Calculations on Zn₇Be₅Si₆O₂₄ (#1) with G0W0 with the Bethe-Salpeter equation (from r2SCAN) yield a calculated Eg^opt (G0W0+BSE) of 6.31 eV, a lowest direct excitonic transition energy from G₀W₀ and the Bethe–Salpeter equation of 6.31 eV and a calculated exciton binding energy Eb accounted for in the optical band gap of 0.69 eV.